DFT results

When Ag3LiS2 [Ibam] is calculated with PET-OMat-S (machine-learned potential), the ΔHf is -0.4 eV/atom.

When monoclinic ZrHf2C3 [C2/m] is calculated with PBEsol, the ΔHf is -1.0 eV/atom.